First-principles data

Formula & Case & Functional & Remark & Result \\
\hline
F/Si(110) at a coverage of one F on every top-layer Si atom & etch step (*Si)(*SiF)2SiF + HF(g) → (*Si)(*SiF)SiF2 + *SiHF (HF breaking the Si-Si chain bond), 1.25 nm² slab model & HSE06-D3(BJ)//r²SCAN+rVV10 & r2SCAN+rVV10 missed its lab check on barriers & activation energy from the adsorbed state 2.11 eV; E(TS) − E(separated reactants) 1.93 eV; energy barrier for the reverse reaction 2.06 eV; overall energy barrier (largest rise from any state to a later one) 2.11 eV \\
a-SiO₂ slab carrying 1.4 free OH per nm² of surface & etch step (*O)3Si(OH) + HF(g) + HF(g) → (*O)2SiF(OH) + *OH + HF(g) (HF breaking the Si-O back bond, with a second HF as the proton's relay), Si center with Si-O distances of 1.62, 1.63, 1.65 and 1.66 Å before reaction, 1.66 Å bond cleaved, 1.45 nm² simulation cell & HSE06-D3(BJ)//r²SCAN+rVV10 & r2SCAN+rVV10 missed its lab check on barriers; a higher saddle may lie on the way; a lower adsorbed state, with the proton already passed, may exist; one patch of a glass that a learned potential made; one site of one small amorphous model; the surface is metastable, as it has a lower form & activation energy from the adsorbed state 0.95 eV \\